Calculated properties

formula, symmetry, system, method, remark, result, observed
ordered Ga0.5Al0.5As, "Pmn2_1, #31", -, PBE, -, volume 23.8 Å³ per atom, -
AgAl3 (010) surface, "P2/c, #13", 11.5 Å film, r2SCAN, -, work function 4.26 eV, -
LiFeN (11-20) surface, "P6_3mc, #186", 4.4 Å film, PBEsol, doubtful, work function 3.67 eV, -
Hg2Zn3S2Se3, Cm, "neutral Hg vacancy (next to 1 S and 3 Se), 30-atom cell", revPBE, -, calculated widest gap near the Fermi level 0.429 eV; calculated gap between filled and empty levels 0.000 eV, -
ordered In0.4Ga0.6As, "R3m, #160", -, PBEsol, -, lattice constant a 4.123 Å; lattice constant c 50.65 Å, -
PbZnTe2, "P6_3mc, #186", "2D slab, 3 layers", r²SCAN+D3(BJ), doubtful, ionization potential 4.84 eV, -
WMoCuAl5, P4/mmm, "neutral Cu vacancy, 32-atom cell", PBE, -, mean outward shift of the defect site's first shell of neighbours -0.021 Å; largest shift of a host atom 0.025 Å, -
Bi2Sb2S3Te3, Cm, "sheet, 2 layers", HSE06@PBE, doubtful, ionization potential 5.31 eV, -
zinc-blende CuCl, F-43m, -, PBE, -, lattice constant a 5.441 Å; density 4.083 g/cm³; mean distance to the nearest neighbour 2.356 Å; shortest distance between two atoms 2.356 Å, "a = 5.416 Å (nantokite), density 4.14 g/cm³ (nantokite, measured specific gravity)"
CrOCl, -, 2D slab, PBE, -, lattice constant a 3.209 Å; lattice constant b 3.882 Å; mean distance to the nearest neighbour 2.106 Å; height between the outermost atoms 5.099 Å; mean distance from Cr to its 4 nearest neighbours 2.016 Å, -
γ-CuBr (110) surface, -, 4.0 Å film, PBEsol+D3(BJ), -, ionization potential 4.70 eV, -
B1 ZrN (001) surface, -, 6.9 Å film, PET-OMAD-S (machine-learned potential), -, surface energy 1.43 J/m², -
MoSTe, P3m1, "sheet, 4 layers", r²SCAN+rVV10, doubtful, work function 5.11 eV, -
SrCaIr3O8, R3m, "N substituting for O (site 3 of 4), 1 in 16", r2SCAN, doubtful: it includes the strain energy of another functional's geometry, substitution energy 3.06 eV, -
vacancy-ordered double perovskite Cs2TeCl6 (111) surface, "Fm-3m, #225", 12.5 Å film, PBE, -, electron affinity 3.34 eV, -
PtPBr, "P3m1, #156", -, PBE+D3(BJ), -, density of states within about 0.4 eV of the Fermi level 0.161 states/eV per atom, -